orthorhombic AgIr₂O₅ (space group Pmma)
functional: DFT (r2SCAN)
remark: the magnetic order is undecided
largest atomic moment: 0.10 μB
magnetisation: 0.03 T
size of the spin polarisation at Fermi level: 20 %
lead of parallel spins over the best other order: 3.6 meV per magnetic atom

trigonal GeRuTi₄ (space group P3m1)
functional: DFT (r2SCAN)
remark: the magnetic order is undecided
largest atomic moment: 1.07 μB
magnetisation: 0.04 T
size of the spin polarisation at Fermi level: 1 %
lead of parallel spins over the best other order: -15 meV per magnetic atom

triclinic AuO₆Ru₂Y (space group P1)
functional: DFT (r2SCAN)
remark: the magnetic order is undecided
largest atomic moment: 1.35 μB
magnetisation: 0.01 T
size of the spin polarisation at Fermi level: 6 %
lead of parallel spins over the best other order: -12 meV per magnetic atom

AgAuCF6 (space group P-1)
functional: r2SCAN+rVV10
largest atomic moment: 0.12 μB
magnetisation: 0.01 T
size of the spin polarisation at Fermi level: 57 %
lead of parallel spins over the best other order: 7 meV per magnetic atom